Simulation summary

| Formula | Symmetry | Case | Theory | Remark | Result |
|---|---|---|---|---|---|
| AlInGa2Sb3As | Cm | - | DFT-PBEsol | - | ΔEf -0.14 eV atom⁻¹ |
| Zr2Ge | I4/mcm | - | HISS | - | volume 19.8 Å³ per atom |
| η-AuSn4 | Ccce | uniaxial strain ε = -1.5% along [100] | DFT-r2SCAN | without LO-TO splitting | top zone-centre optical mode 138 cm⁻¹ |
| Mg2CuGa3 intermetallic | Pmm2 | - | DFT-HSE06 | - | ΔEf -0.14 eV atom⁻¹ |
| Sr2SnTe3 | C2/m | - | DFT-r2SCAN | - | ω_max(Γ) of the simulation cell 153.0 cm⁻¹ |
| LiTaIrAl intermetallic | F-43m | P = 12 GPa | DFT-PBEsol | doubtful | static dielectric constant κ 31.0 |
| Sc2HfO5 | Cmcm | - | DFT-r2SCAN | doubtful | conduction-band effective mass 3.14 m_0 |
| BaScAgS2Se | Cmcm | P = 3 GPa | DFT-r2SCAN | - | volume 22.9 Å³ per atom |
| V2SnWS8 (vanadium tin tungsten sulfide) | Pmm2 | - | r2SCAN+D3(BJ) | - | frequency of the lowest Γ-point optical mode (negative values denote imaginary frequencies) 29.82 cm⁻¹ |
| YNbS4 (yttrium niobium sulfide) | I41/a | - | TM | - | volume 22.5 Å³ per atom |
| Ca3Mg2Cu2As4 (calcium magnesium copper arsenide) | P-3m1 | - | DFT-HSE06 | - | frequency of the lowest Γ-point optical mode (negative values denote imaginary frequencies) 61.84 cm⁻¹ |
| LaZnAl intermetallic | Imm2 | +1% isotropic strain within the (001) plane | r2SCAN+SOC | - | density of states N(E) averaged over approximately EF ± 0.2 eV 0.412 states/eV per atom; strain energy 1.628 meV/atom; mean in-plane normal stress in the tension-positive convention 1.157 GPa |
| Rb2Sc2F4Br3Cl | I4mm | -3% isotropic strain within the (001) plane | DFT-PBEsol | - | strain energy 19.05 meV/atom; mean in-plane normal stress in the tension-positive convention -4.468 GPa |
| GaAl2As2Sb | I-4m2 | - | DFT-r2SCAN | - | computed VBM–CBM gap 1.33 eV |
| Zr2ZnAl intermetallic | P4/mmm | - | DFT-HSE06 | - | density of states N(E) averaged over approximately EF ± 0.2 eV 0.718 states/eV per atom; average band velocity magnitude at EF 3.499 10⁵ m/s |
| NbOCl2Br | C2/m | P = 4 GPa | HSE06+D3(BJ) | without LO-TO splitting | top zone-centre optical mode 435 cm⁻¹ |